tetragonal AlZnCa4 (P4/mmm, tetragonal) by r2SCAN meta-GGA → density of states within about 0.4 eV of the Fermi level 0.662 states/eV per atom
Ge5Si11 (Cm), Pb substituting for Si (site 11 of 11), 1 in 22 by HSE06 hybrid DFT → substitution energy 1.3 eV
tetragonal Fe2VSc (110) surface (P4/mmm, tetragonal), 6.2 Å film by WC (remark: doubtful) → calculated band gap 0.0 eV
orthorhombic Zn3AgRh2 (010) surface (Cmmm, orthorhombic), 19.0 Å film by PET-MAD-S 1.6 (machine-learned potential) → surface energy 1.7 J/m²